Computed values

Ti3WMn2 (space group P4/mmm) by r2SCAN meta-GGA -> reflectance at a wavelength of 450 nm 45 %, reflectance at a wavelength of 550 nm 51 %, reflectance at a wavelength of 633 nm 51 %, reflectance at a wavelength of 650 nm 51 %
tetragonal Pd4CuAg3 (space group I4/mmm) by r2SCAN meta-GGA -> formation energy -0.05 eV atom⁻¹
K2Hf(OH)6 (space group R-3) by r2SCAN meta-GGA -> r2SCAN band gap without spin-orbit coupling 5.80 eV
orthorhombic Sc2Pt3In5 (space group Cmc21) by r2SCAN meta-GGA -> intraband plasma frequency 3.07 eV, root mean square (RMS) electron velocity on the Fermi surface 3.75 ×10⁵ m/s, ρ·λ 21.3 ×10⁻¹⁶ Ω m², smallest principal plasma frequency 1.97 eV, maximum plasma frequency 4.22 eV, resistivity–mean free path product along the best axis 12.0 ×10⁻¹⁶ Ω m²